DFT (PBEsol) run on zinc-blende cobalt mononitride finished: ΔHf = 0.0 eV per atom
DD-RSH-CAM with spin-orbit coupling run on CuBe2GaS4 (space group I-4) finished: theoretical energy gap = 4.0 eV